Relaxed structures from a DFT study of one Ne atom in amorphous Y2Si2O7

They can include metastable forms, forms that only their symmetry keeps from distorting, and reference structures, such as a clean host or a free molecule. Many lattices were held, and may come from another functional. Learned potentials proposed many of the starting structures, and made any amorphous part.

A cell of the film with one added Ne (1 Ne, 70 O, 20 Si and 20 Y atoms), relaxed in r2SCAN+rVV10:
111
Lattice="11.1289 -0.1791 0.0739 -0.1828 11.2254 0.2888 0.0682 0.2867 11.6338" pbc="T T T"
Si 10.921 10.045 0.625
O 3.508 1.262 0.661
O 4.967 6.864 0.848
O 6.029 3.578 0.966
Si 7.576 4.022 0.994
O 0.485 7.317 0.997
O 1.286 10.544 1.036
O 8.387 2.686 1.561
O 7.403 8.409 1.551
O 3.288 8.801 1.684
Y 5.469 1.453 1.751
O 7.961 5.34 1.784
Y 9.28 7.101 1.84
O 10.15 9.379 1.907
O 10.829 2.102 1.977
O 3.152 3.885 2.092
Si 4.178 7.526 2.071
O 5.721 10.5 2.097
Y 1.965 1.823 2.206
Ne 0.282 4.864 2.389
Si 6.44 9.174 2.591
O 3.107 6.487 2.702
Si 9.424 2.226 2.752
Y 1.387 8.686 2.872
O 5.359 8.01 3.147
O 3.882 1.231 3.216
O 8.845 0.83 3.339
Si 3.259 4.941 3.318
O 10.847 7.097 3.524
O 0.72 10.996 3.687
Y 9.671 10.192 3.929
O 7.314 9.485 3.975
O 9.482 3.169 4.065
O 4.646 4.926 4.136
O 8.389 6.944 4.096
O 1.132 2.206 4.374
O 2.095 4.82 4.439
O 6.44 1.987 4.702
O 2.411 8.619 4.734
Si 1.018 0.646 4.809
Y 6.222 6.36 4.753
Si 9.844 7.107 4.806
Y 0.125 4.179 5.04
Y 4.379 0.88 5.257
O 10.045 8.606 5.444
O 10.67 0.174 5.553
Y 8.687 1.578 5.551
O 6.844 4.568 5.639
Si 6.927 9.659 5.555
O 2.266 0.167 5.683
O 10.261 5.922 5.842
Si 6.266 3.113 5.894
O 4.337 7.066 5.855
O 5.494 10.269 5.855
Si 3.001 8.025 6.112
O 8.091 10.589 6.149
O 6.994 8.174 6.307
Y 3.334 5.072 6.415
O 4.716 2.975 6.453
O 1.964 6.904 6.758
O 10.117 2.822 6.868
O 7.285 2.426 7.038
O 1.099 4.382 7.157
O 3.294 9.123 7.294
Y 9.855 9.848 7.397
O 4.288 0.479 7.503
O 1.235 1.731 7.698
Y 0.03 6.682 7.717
Si 0.357 3.037 7.796
Si 7.573 7.595 7.798
O 9.158 7.788 7.833
O 7.014 6.091 7.909
Y 5.161 9.812 8.1
O 4.438 5.274 8.211
Y 2.106 11.112 8.198
O 0.52 9.2 8.295
Y 8.572 3.414 8.621
O 6.502 0.314 8.795
Y 5.092 2.119 8.776
Si 5.878 5.34 8.87
O 6.843 8.515 8.899
O 9.523 11.156 9.029
O 6.47 3.848 9.094
O 9.563 5.463 9.08
O 10.849 3.147 9.315
O 3.055 1.023 9.841
Si 0.897 8.924 9.86
O 0.762 7.289 9.972
O 2.34 9.579 10.101
Si 9.18 0.363 10.171
O 8.691 1.898 10.231
O 5.845 6.086 10.312
O 3.902 3.387 10.364
Si 9.354 5.714 10.648
Si 6.302 11.114 10.64
O 5.32 9.776 10.722
Si 2.927 2.235 10.921
O 10.919 9.386 10.931
O 5.77 1.083 11.136
O 8.413 4.429 11.119
Y 6.684 7.959 11.14
O 7.807 10.609 11.061
O 8.805 7.124 11.165
O 10.349 0.426 11.386
Y 10.502 2.823 11.434
O 1.508 2.683 11.515
O 10.751 5.299 11.486
O 2.323 5.835 11.494
Si 0.934 6.55 11.492
Y 4.293 5.103 11.746
Y 3.439 10.621 11.751

A cell of the film with one added Ne (1 Ne, 70 O, 20 Si and 20 Y atoms), relaxed in r2SCAN+rVV10:
111
Lattice="11.1289 -0.1791 0.0739 -0.1828 11.2254 0.2888 0.0682 0.2867 11.6338" pbc="T T T"
Si -0.125 10.242 0.53
O 3.548 1.278 0.802
O 5.016 6.868 0.78
Ne 7.896 0.547 1.042
O 6.182 3.498 0.98
Si 7.658 4.119 0.969
O 0.539 7.316 1.039
O 1.353 10.541 1.075
O 8.681 2.988 1.6
O 3.225 8.645 1.642
O 7.391 8.58 1.571
O 7.846 5.536 1.666
Y 9.349 7.163 1.83
O 10.18 9.429 1.888
O 10.761 1.718 2.014
Si 4.175 7.42 2.026
O 5.481 10.537 2.127
Y 5.259 1.668 2.219
O 3.714 3.684 2.155
Y 1.861 1.898 2.302
Si 6.335 9.269 2.585
O 1.229 4.317 2.693
Si 9.488 2.267 2.819
O 3.354 6.24 2.76
Y 1.351 8.801 2.848
Si 2.777 4.712 3.011
O 5.341 7.993 3.095
O 3.623 1.098 3.442
O 8.694 0.989 3.459
O 10.894 7.075 3.502
O 0.692 10.96 3.756
Y 9.602 10.323 3.883
O 7.183 9.558 4.008
O 9.677 3.213 4.114
O 8.429 6.934 4.125
O 6.075 2.048 4.536
O 1.156 2.152 4.508
O 2.75 4.549 4.627
O 2.488 8.622 4.627
Y 6.271 6.635 4.724
Si 9.911 7.122 4.793
Si 0.999 0.591 4.878
Y 0.443 4.27 4.856
O 5.8 4.677 5.246
O 10.061 8.668 5.337
Y 4.196 0.789 5.475
O 10.617 0.191 5.557
Y 8.836 1.679 5.625
Si 6.904 9.754 5.624
Si 6.037 3.162 5.742
O 10.362 5.951 5.825
O 4.383 7.068 5.767
Si 3.029 8.014 6.01
O 5.478 10.321 6.003
O 8.111 10.643 6.169
O 1.924 11.252 6.165
O 7.009 8.212 6.298
O 7.413 2.967 6.625
Y 3.465 5.099 6.587
O 2.006 6.871 6.616
O 4.702 2.811 6.657
O 10.204 2.854 6.961
O 1.162 4.503 7.191
O 3.293 9.05 7.229
Y 9.93 9.784 7.343
O 4.154 0.365 7.713
Y 0.138 6.657 7.71
O 1.443 1.926 7.776
Si 0.452 3.152 7.848
O 7.089 6.002 7.793
Si 7.597 7.554 7.762
O 9.176 7.768 7.758
Y 5.032 9.693 8.226
O 4.508 5.438 8.411
O 0.56 9.077 8.356
Y 1.958 11.177 8.416
O 6.572 0.288 8.614
Y 8.651 3.516 8.597
Y 5.016 2.043 8.907
Si 6.008 5.307 8.9
O 6.826 8.389 8.889
O 9.775 11.184 8.944
O 6.491 3.761 9.02
O 9.648 5.525 9.089
O 10.943 3.244 9.38
Si 1.037 8.833 9.913
Si 9.317 0.374 10.05
O 2.974 1.004 10.029
O 8.789 1.898 10.116
O 0.959 7.199 10.057
O 2.467 9.543 10.12
O 3.897 3.362 10.437
O 6.156 5.983 10.369
Si 6.39 11.101 10.469
Si 9.477 5.755 10.665
O 5.426 9.746 10.657
O 7.915 10.599 10.847
O 5.743 1.014 10.944
O -0.077 9.535 10.872
Si 2.933 2.238 11.08
O 8.496 4.479 11.089
O 8.96 7.186 11.17
Y 6.795 7.95 11.164
O 10.446 0.42 11.298
Y 10.534 2.835 11.492
O 10.835 5.287 11.539
Si 1.053 6.49 11.614
O 1.529 2.742 11.663
O 2.45 5.779 11.734
Y 4.48 5.05 11.751
Y 3.626 10.659 11.876

A cell of the film with one added Ne (1 Ne, 70 O, 20 Si and 20 Y atoms), relaxed in r2SCAN+rVV10:
111
Lattice="11.1289 -0.1791 0.0739 -0.1828 11.2254 0.2888 0.0682 0.2867 11.6338" pbc="T T T"
Si 10.939 10.018 0.636
O 3.459 1.224 0.769
O 5.03 6.89 0.848
O 6.153 3.523 0.956
Si 7.667 4.045 0.983
O 0.51 7.338 1.082
O 1.306 10.464 1.06
O 8.583 2.785 1.533
O 7.432 8.463 1.626
O 3.267 8.714 1.721
O 7.956 5.394 1.767
Y 5.356 1.522 1.89
Y 9.349 7.096 1.887
O 10.143 9.389 1.929
O 10.818 1.776 1.989
O 3.626 3.794 2.088
Si 4.192 7.463 2.086
O 5.66 10.521 2.156
Y 1.929 2.018 2.296
Si 6.424 9.215 2.633
O 1.169 4.389 2.684
Si 9.479 2.188 2.763
O 3.28 6.343 2.802
Y 1.368 8.772 2.914
Si 2.716 4.803 2.991
O 5.365 8.001 3.165
O 3.796 1.204 3.34
O 8.717 0.885 3.378
O 10.892 7.078 3.563
O 0.719 10.921 3.751
Y 9.641 10.267 3.919
O 9.618 3.157 4.052
O 7.271 9.488 4.051
O 8.426 6.892 4.197
O 1.188 2.141 4.466
O 2.71 4.588 4.601
O 6.313 1.98 4.728
Y 0.389 4.228 4.834
Y 6.277 6.635 4.814
O 2.436 8.59 4.756
Si 1.021 0.582 4.856
Si 9.906 7.107 4.853
O 5.812 4.658 5.223
Y 4.29 0.827 5.371
O 10.043 8.644 5.414
O 10.636 0.192 5.542
Y 8.702 1.689 5.556
Si 6.933 9.743 5.636
Si 6.087 3.187 5.812
O 4.377 7.059 5.838
O 10.37 5.923 5.867
O 5.484 10.292 5.951
Si 3.031 8.001 6.127
O 2.021 11.271 6.078
O 8.091 10.668 6.219
O 7.02 8.234 6.369
Y 3.439 5.049 6.573
O 4.704 2.844 6.655
O 7.435 3.056 6.735
O 2.031 6.853 6.778
O 10.125 2.792 6.913
O 1.163 4.319 7.07
O 3.34 9.061 7.332
Y 9.917 9.845 7.384
O 4.254 0.408 7.647
O 1.243 1.697 7.746
Y 0.102 6.651 7.745
Si 0.385 3.025 7.77
O 7.079 6.044 7.824
Si 7.627 7.58 7.824
O 9.206 7.778 7.811
Y 5.152 9.774 8.21
Y 2.074 11.083 8.316
O 4.527 5.339 8.383
O 0.543 9.107 8.354
Y 8.663 3.48 8.626
O 6.552 0.381 8.809
Y 5.034 2.099 8.895
Si 6.013 5.318 8.922
O 6.886 8.454 8.946
O 9.544 11.094 9.04
O 6.522 3.789 9.11
O 9.641 5.514 9.124
O 10.919 3.189 9.315
Ne 2.058 4.947 9.379
O 3.015 1.028 9.945
Si 0.943 8.861 9.927
O 0.889 7.231 10.087
Si 9.22 0.359 10.167
O 8.759 1.903 10.203
O 2.373 9.562 10.154
O 6.101 6.064 10.361
O 3.938 3.356 10.475
Si 9.464 5.745 10.7
O 5.363 9.792 10.708
Si 6.326 11.155 10.657
Si 2.927 2.231 11.034
O 10.939 9.337 10.959
O 8.5 4.46 11.112
O 7.826 10.64 11.087
O 5.731 1.072 11.172
O 8.918 7.157 11.221
Y 6.788 7.994 11.197
O 10.404 0.403 11.36
Y 10.536 2.816 11.468
O 1.534 2.773 11.595
O 10.836 5.289 11.56
Si 1.027 6.528 11.645
Y 4.46 5.096 11.761
O 2.453 5.882 11.771
Y 3.472 10.607 11.832

A cell of the film with one added Ne (1 Ne, 70 O, 20 Si and 20 Y atoms), relaxed in r2SCAN+rVV10:
111
Lattice="11.1289 -0.1791 0.0739 -0.1828 11.2254 0.2888 0.0682 0.2867 11.6338" pbc="T T T"
Si -0.144 10.23 0.481
O 3.486 1.229 0.733
O 5.025 6.855 0.777
O 6.181 3.472 0.864
Si 7.652 4.102 0.91
O 0.54 7.305 1.005
O 1.346 10.478 1.013
O 8.624 2.929 1.577
O 7.793 5.541 1.572
O 7.433 8.513 1.564
O 3.29 8.674 1.642
Y 9.341 7.193 1.778
O 10.14 9.447 1.82
Y 5.349 1.543 1.885
O 10.807 1.759 1.964
Si 4.209 7.424 2.027
O 3.743 3.75 2.079
O 5.634 10.53 2.13
Y 1.934 1.981 2.268
Ne 10.187 4.976 2.461
Si 6.414 9.228 2.589
O 1.297 4.284 2.714
Si 9.482 2.186 2.758
O 3.336 6.287 2.773
Y 1.418 8.821 2.837
Si 2.833 4.731 3.013
O 5.381 7.985 3.094
O 8.712 0.873 3.341
O 3.789 1.175 3.326
O 10.857 7.315 3.476
O 0.728 10.907 3.716
Y 9.654 10.245 3.861
O 7.268 9.475 4.01
O 9.684 3.09 4.087
O 8.448 6.849 4.113
O 1.226 2.101 4.456
O 2.814 4.534 4.625
O 6.318 1.969 4.7
Y 6.302 6.623 4.737
O 2.503 8.603 4.667
Si 1.04 0.545 4.835
Si 9.909 7.141 4.779
Y 0.468 4.156 4.871
O 5.882 4.653 5.211
Y 4.31 0.822 5.356
O 9.958 8.651 5.416
O 10.655 0.16 5.521
Y 8.759 1.652 5.556
Si 6.942 9.723 5.604
O 10.463 5.942 5.729
Si 6.129 3.174 5.793
O 4.416 7.059 5.794
O 5.493 10.267 5.927
Si 3.069 8.012 6.051
O 2.035 11.235 6.056
O 8.09 10.656 6.195
O 7.049 8.202 6.317
Y 3.481 5.084 6.597
O 4.755 2.845 6.653
O 7.493 3.027 6.698
O 2.056 6.871 6.685
O 10.223 2.825 6.881
O 1.202 4.42 7.161
O 3.352 9.056 7.272
Y 9.9 9.816 7.367
O 4.26 0.391 7.625
O 1.38 1.793 7.698
Y 0.139 6.643 7.665
Si 0.452 3.068 7.79
O 7.097 6.01 7.791
Si 7.637 7.549 7.781
O 9.216 7.744 7.793
Y 5.144 9.744 8.187
O 0.57 9.119 8.298
Y 2.072 11.102 8.287
O 4.531 5.384 8.423
Y 8.689 3.468 8.593
O 6.576 0.344 8.755
Y 5.048 2.064 8.875
Si 6.039 5.294 8.897
O 6.883 8.415 8.902
O 6.53 3.757 9.047
O 9.68 5.484 9.045
O 9.58 11.18 8.957
O 10.945 3.155 9.323
O 3.002 0.997 9.932
Si 1.001 8.851 9.859
O 0.935 7.218 9.997
Si 9.255 0.393 10.104
O 2.438 9.54 10.09
O 8.756 1.921 10.193
O 3.913 3.339 10.405
O 6.175 5.997 10.351
Si 9.504 5.744 10.618
Si 6.368 11.123 10.605
O 5.417 9.755 10.682
O 11.007 9.35 10.89
Si 2.92 2.217 11.002
O 7.885 10.646 11.022
O 5.736 1.028 11.109
O 8.539 4.465 11.059
O 8.983 7.174 11.117
Y 6.807 7.932 11.164
O 10.47 0.435 11.261
Y 10.543 2.833 11.46
O 10.874 5.275 11.465
O 1.539 2.757 11.594
Si 1.061 6.508 11.552
Y 4.477 5.06 11.696
O 2.467 5.818 11.66
Y 3.537 10.608 11.787

A cell of the film with one added Ne (1 Ne, 70 O, 20 Si and 20 Y atoms), relaxed in r2SCAN+rVV10:
111
Lattice="11.2853 0.0111 -0.2338 0.0026 11.2191 -0.3618 -0.2313 -0.3634 11.5603" pbc="T T T"
O 8.764 10.006 -0.113
O 2.838 10.121 -0.127
Y 9.182 2.873 -0.009
O 11.211 9.214 0.012
Y 7.186 0.128 0.093
Y 8.4 6.377 0.179
Si 4.455 2.498 0.505
Y 1.54 3.045 0.736
O 5.344 1.181 1.035
O 10.432 6.11 1.053
O 8.269 4.396 1.292
Si 2.297 10.765 1.265
O 1.363 0.854 1.431
Y 5.813 7.964 1.36
O 8.486 1.373 1.456
O 10.791 3.337 1.512
Y 1.007 7.478 1.512
O 6.033 10.174 1.489
Y 10.505 0.117 1.625
O 6.36 5.933 1.729
O 3.748 7.237 1.701
O 8.15 7.974 1.743
O 3.591 2.959 1.797
Si 10.983 4.874 1.977
O 1.322 5.098 2.066
O 1.441 9.72 2.201
O 3.575 11.131 2.247
Si 5.136 0.181 2.373
Si 7.114 4.691 2.398
O 8.88 10.508 2.591
O 6.331 3.389 2.921
Si 8.849 8.935 2.851
O 10.427 8.4 3.053
Si 3.587 6.797 3.231
O 10.984 1.113 3.57
O 10.669 5.177 3.55
O 2.053 7.299 3.612
O 5.657 0.843 3.748
Y 7.981 1.25 3.659
Y 4.336 3.227 3.828
O 3.624 5.277 3.825
O 7.836 5.25 3.834
O 4.75 7.599 4.107
O 1.84 2.949 4.293
O 8.098 8.539 4.261
Y 1.104 9.3 4.353
Y 9.496 6.791 4.547
Y 1.445 5.268 4.617
Si 0.876 1.704 4.708
O 3.139 9.383 5.085
O 8.399 2.96 5.15
O 1.828 0.467 5.287
Si 7.799 4.454 5.29
O 8.36 0.169 5.542
Si 4.325 8.365 5.496
O 0.319 7.31 5.571
O 6.246 4.343 5.771
Y 4.104 0.12 5.902
O 4.738 2.276 5.936
O 5.486 9.403 5.972
O 0.058 2.13 6.176
O 8.638 5.465 6.251
Y 7.688 9.583 6.276
O 9.464 8.115 6.504
O 0.33 9.707 6.477
O 0.884 4.701 6.568
O 3.748 7.284 6.588
Si 11.115 8.227 6.604
Y 8.879 1.651 6.929
Si 5.563 3.335 6.87
Si 0.509 3.35 7.261
Y 1.126 0.434 7.556
O 6.822 2.582 7.721
O 3.188 0.041 7.792
O 10.332 3.461 7.856
O 4.645 4.106 7.882
O 7.331 0.131 7.991
O 1.627 2.623 8.176
Y 9.16 6.646 8.209
Si 3.57 7.288 8.226
O 10.286 0.695 8.306
O 0.09 7.609 8.292
O 7.429 8.088 8.383
O 2.927 8.693 8.728
Si 6.609 1.3 8.837
O 2.654 6.048 8.788
O 5.04 7.193 8.848
O 5.055 1.196 9.168
O 10.094 9.631 9.3
Y 3.599 3.087 9.406
Si 10.431 4.052 9.412
O 0.163 5.283 9.428
Si 6.209 8.13 9.481
Y 3.662 10.746 9.507
O 1.015 -0.298 9.738
Si 10.677 -0.017 9.691
O 8.97 4.62 9.832
Ne 6.386 4.926 9.813
O 5.687 9.662 9.826
Si 1.672 5.581 10.021
Y 1.114 8.716 9.952
O 7.465 1.479 10.206
O 9.31 7.3 10.287
O 10.943 2.98 10.456
O 2.207 4.237 10.713
Si 9.619 8.819 10.67
O 6.516 7.402 10.918
O 1.501 6.825 11.032
O 10.182 0.59 11.082
O 3.059 1.489 11.051
O 5.001 3.192 11.199

A cell of the film with one added Ne (1 Ne, 70 O, 20 Si and 20 Y atoms), relaxed in r2SCAN+rVV10:
111
Lattice="11.2853 0.0111 -0.2338 0.0026 11.2191 -0.3618 -0.2313 -0.3634 11.5603" pbc="T T T"
O 8.738 10 -0.132
O 2.838 10.128 -0.119
Y 9.175 2.864 0.006
O 11.195 9.228 0.023
Y 7.173 0.128 0.092
Y 8.395 6.363 0.172
Si 4.47 2.52 0.512
Y 1.545 3.055 0.731
O 5.344 1.192 1.048
O 10.421 6.088 1.057
O 8.252 4.389 1.288
Y 5.804 7.959 1.335
Si 2.296 10.775 1.271
O 1.371 0.869 1.431
O 8.484 1.36 1.462
O 10.791 3.322 1.527
Y 0.972 7.48 1.52
O 6.026 10.175 1.498
Y 10.516 0.122 1.628
O 3.746 7.238 1.694
O 8.142 7.982 1.708
O 3.599 2.983 1.799
O 6.36 5.944 1.768
Si 10.987 4.86 1.984
O 1.322 5.094 2.06
O 1.424 9.738 2.201
Si 5.132 0.185 2.382
Si 7.113 4.688 2.408
O 3.568 -0.08 2.618
O 8.904 10.491 2.59
Si 8.852 8.915 2.832
O 6.326 3.387 2.925
O 10.428 8.366 3.028
Si 3.573 6.811 3.224
O 10.992 1.104 3.582
O 10.681 5.171 3.558
O 2.036 7.307 3.601
Y 7.979 1.22 3.658
O 5.651 0.843 3.762
Y 4.336 3.244 3.837
O 7.864 5.224 3.838
O 3.622 5.295 3.833
O 4.718 7.629 4.105
O 8.103 8.517 4.243
O 1.838 2.962 4.3
Y 1.078 9.317 4.348
Y 1.448 5.28 4.631
Y 9.504 6.78 4.553
Si 0.878 1.714 4.718
O 8.45 2.917 5.129
O 3.105 9.417 5.071
O 1.832 0.485 5.3
Si 7.857 4.41 5.284
O 8.345 0.139 5.542
Si 4.28 8.395 5.488
O 0.316 7.326 5.572
O 6.3 4.284 5.758
Y 4.096 0.14 5.899
O 4.713 2.298 5.964
O 5.446 9.43 5.969
O 0.061 2.136 6.186
O 8.701 5.412 6.249
Ne 6.415 6.862 6.168
Y 7.664 9.563 6.268
O 9.453 8.107 6.504
O 0.307 9.723 6.475
O 0.886 4.707 6.581
O 3.678 7.316 6.572
Si 11.104 8.24 6.606
Y 8.898 1.619 6.922
Si 5.598 3.325 6.883
Si 0.514 3.355 7.274
Y 1.137 0.44 7.565
O 6.849 2.538 7.707
O 3.195 0.041 7.801
O 10.333 3.451 7.864
O 4.741 4.13 7.923
O 7.345 0.093 8.006
O 1.642 2.633 8.181
Y 9.169 6.643 8.217
Si 3.549 7.302 8.216
O 10.299 0.699 8.316
O 0.09 7.622 8.291
O 7.449 8.098 8.407
O 2.922 8.7 8.748
Si 6.628 1.275 8.838
O 2.644 6.057 8.789
O 5.044 7.203 8.777
O 5.074 1.188 9.181
O 10.102 9.633 9.306
Y 3.632 3.116 9.413
Si 10.402 4.06 9.411
O 0.139 5.291 9.429
Si 6.203 8.107 9.473
Y 3.661 10.753 9.516
O 1.024 -0.293 9.749
Si 10.685 -0.015 9.7
O 8.93 4.633 9.807
O 5.675 9.628 9.859
Si 1.653 5.586 10.018
Y 1.11 8.721 9.965
O 7.481 1.464 10.207
O 9.322 7.295 10.295
O 10.916 3.006 10.473
O 2.199 4.242 10.7
Si 9.61 8.821 10.669
O 6.485 7.314 10.883
O 1.478 6.824 11.037
O 10.193 0.594 11.089
O 3.078 1.515 11.051
O 5.028 3.212 11.206

A cell of the film with one added Ne (1 Ne, 70 O, 20 Si and 20 Y atoms), relaxed in r2SCAN+rVV10:
111
Lattice="11.2853 0.0111 -0.2338 0.0026 11.2191 -0.3618 -0.2313 -0.3634 11.5603" pbc="T T T"
O 8.766 10.007 -0.111
O 2.841 10.113 -0.121
Y 9.167 2.869 0.006
O 11.215 9.216 0.014
Y 7.183 0.122 0.099
Y 8.418 6.38 0.175
Si 4.463 2.493 0.502
Y 1.534 3.041 0.72
O 5.342 1.174 1.045
O 10.444 6.108 1.048
O 8.258 4.407 1.292
Y 5.81 7.958 1.325
Si 2.296 10.764 1.267
O 1.366 0.854 1.427
O 8.482 1.37 1.462
O 10.792 3.336 1.517
Y 1.024 7.478 1.511
O 6.027 10.166 1.5
Y 10.508 0.114 1.632
O 3.736 7.279 1.724
O 8.142 7.979 1.731
O 3.595 2.972 1.786
O 6.342 5.939 1.757
Si 10.995 4.873 1.975
O 1.332 5.093 2.06
O 1.436 9.722 2.203
O 3.569 11.132 2.252
Si 5.13 0.174 2.382
Si 7.11 4.696 2.407
O 8.872 10.509 2.591
Si 8.84 8.936 2.847
O 6.333 3.388 2.929
O 10.421 8.403 3.051
Si 3.589 6.812 3.247
O 10.678 5.183 3.547
O 11.002 1.099 3.574
O 2.049 7.301 3.625
Y 7.965 1.25 3.661
O 5.645 0.844 3.757
Y 4.331 3.231 3.829
O 7.845 5.247 3.838
O 3.627 5.284 3.824
O 4.75 7.603 4.127
O 1.846 2.953 4.296
O 8.091 8.533 4.256
Y 1.101 9.306 4.354
Y 9.5 6.795 4.545
Y 1.448 5.273 4.623
Si 0.886 1.706 4.714
O 8.409 2.956 5.149
O 3.137 9.398 5.087
O 1.842 0.477 5.3
Si 7.814 4.452 5.293
O 8.345 0.165 5.536
Si 4.315 8.374 5.507
O 0.319 7.316 5.572
O 6.263 4.343 5.783
Y 4.107 0.131 5.915
O 4.727 2.299 5.958
O 5.475 9.408 5.993
O 0.058 2.131 6.176
O 8.655 5.464 6.249
Y 7.682 9.575 6.273
O 9.464 8.121 6.498
O 0.327 9.715 6.474
O 0.881 4.702 6.572
O 3.72 7.288 6.584
Si 11.114 8.235 6.603
Y 8.886 1.639 6.923
Si 5.584 3.341 6.889
Si 0.503 3.351 7.263
Y 1.128 0.436 7.563
O 6.839 2.56 7.717
O 3.187 0.043 7.804
O 10.32 3.458 7.85
O 4.707 4.118 7.933
O 7.35 0.114 7.999
O 1.626 2.626 8.174
Y 9.155 6.653 8.204
Si 3.562 7.284 8.223
O 10.295 0.702 8.314
O 0.091 7.619 8.29
O 7.433 8.098 8.362
O 2.928 8.688 8.739
Si 6.622 1.285 8.839
O 2.64 6.044 8.777
O 5.045 7.195 8.814
O 5.067 1.176 9.164
O 10.096 9.639 9.305
Y 3.607 3.073 9.4
Si 10.388 4.063 9.401
O 0.129 5.291 9.418
Si 6.216 8.118 9.461
Y 3.666 10.737 9.512
O 1.02 -0.298 9.745
Si 10.682 -0.012 9.699
O 8.92 4.643 9.798
O 5.689 9.64 9.843
Si 1.646 5.569 10.002
Y 1.113 8.712 9.955
O 7.472 1.462 10.212
O 9.321 7.305 10.282
O 10.897 3.006 10.46
O 2.172 4.212 10.679
Si 9.624 8.823 10.671
O 6.544 7.364 10.88
O 3.066 1.485 11.049
Ne 4.406 5.745 11.04
O 1.496 6.808 11.024
O 10.195 0.598 11.091
O 5.028 3.166 11.185

A cell of the film with one added Ne (1 Ne, 70 O, 20 Si and 20 Y atoms), relaxed in r2SCAN+rVV10:
111
Lattice="11.2853 0.0111 -0.2338 0.0026 11.2191 -0.3618 -0.2313 -0.3634 11.5603" pbc="T T T"
O 2.767 10.145 -0.151
O 8.771 9.949 -0.106
Y 7.196 0.059 0.04
Y 9.163 2.856 -0.041
O 11.223 9.216 0.037
Y 8.421 6.362 0.19
Si 4.485 2.506 0.452
Y 1.567 3.046 0.776
O 5.364 1.156 0.907
O 10.463 6.132 1.059
O 8.338 4.39 1.322
Y 5.833 7.953 1.335
Si 2.296 10.755 1.285
O 8.446 1.342 1.373
O 10.796 3.359 1.427
O 6.063 10.157 1.418
O 1.326 0.839 1.522
Y 10.455 0.13 1.586
Y 1.029 7.485 1.569
O 6.422 5.93 1.688
O 3.822 7.169 1.749
O 3.68 2.955 1.79
O 8.178 7.957 1.758
Si 10.989 4.871 1.957
O 1.337 5.076 2.079
O 3.642 11.131 2.126
O 1.527 9.667 2.239
Si 5.198 0.192 2.297
Si 7.181 4.723 2.407
O 8.921 10.479 2.576
Si 8.913 8.912 2.85
O 6.407 3.423 2.925
O 10.491 8.374 3.058
Si 3.65 6.725 3.28
O 10.466 1.483 3.455
O 10.672 5.145 3.534
O 5.773 0.917 3.605
Y 8.128 1.284 3.627
O 2.129 7.248 3.661
Y 4.503 3.135 3.828
O 3.68 5.187 3.849
O 7.858 5.304 3.847
O 4.771 7.57 4.167
O 1.541 2.875 4.295
O 8.181 8.534 4.28
Y 1.273 9.272 4.432
Y 9.581 6.779 4.549
Y 1.464 5.171 4.604
Ne 3.319 0.953 4.664
Si 0.441 1.732 4.654
O 1.053 0.288 5.131
O 3.38 9.624 5.141
O 8.32 3 5.181
Si 7.798 4.518 5.306
Si 4.375 8.399 5.526
O 8.455 0.17 5.553
O 0.387 7.228 5.575
O 6.251 4.48 5.818
O 11.098 2.196 5.972
O 4.95 2.273 6.007
O 5.664 9.206 6.12
O 8.679 5.488 6.262
Y 7.852 9.548 6.258
O 9.568 8.088 6.52
Y 4.735 0.095 6.59
O 0.815 4.71 6.571
O 3.639 7.36 6.584
O 0.535 9.556 6.602
Y 8.85 1.715 6.913
Si 5.621 3.449 6.923
Si -0.06 8.099 6.872
Si 0.414 3.364 7.254
Y 1.047 0.408 7.455
O 6.97 0.224 7.722
O 3.086 0.008 7.848
O 6.875 2.755 7.838
O 10.274 3.497 7.91
O 4.613 4.166 7.884
O 1.562 2.6 8.102
Y 9.198 6.628 8.217
Si 3.562 7.291 8.23
O 10.182 0.59 8.255
O 0.126 7.486 8.333
O 7.495 8.105 8.392
O 5.075 7.178 8.748
Si 6.542 1.385 8.788
O 2.654 6.044 8.82
O 2.948 8.678 8.809
O 4.958 1.246 8.974
O 10.1 9.568 9.299
Y 3.517 3.122 9.355
Si 6.219 8.116 9.428
Si 10.43 4.025 9.477
O 0.146 5.266 9.515
Y 3.574 10.756 9.576
O 0.977 -0.293 9.708
Si 10.644 -0.059 9.656
O 5.668 9.652 9.754
O 8.957 4.542 9.947
Y 1.095 8.704 9.954
O 7.453 1.364 10.106
Si 1.667 5.595 10.065
O 9.348 7.254 10.302
O 10.977 2.896 10.436
O 2.205 4.243 10.742
Si 9.639 8.774 10.687
O 6.511 7.372 10.867
O 10.124 0.547 11.039
O 3.036 1.521 11.039
O 5.026 3.165 11.09
O 1.517 6.84 11.073
